Simulation summary

| crystal | symmetry | case | functional | remark | result |
|---|---|---|---|---|---|
| ordered GeS0.5Te0.5Se | Cm | at the lattice parameters of Si2STeSe2 | LDA | - | lowest optical phonon at the zone centre (negative if imaginary) 54.48 cm⁻¹ |
| SrMgZnAl | F-43m | P = 1.5 GPa | MACE-MPA-0 (machine-learned potential) | without LO-TO splitting | highest zone-center phonon frequency 221 cm-1 |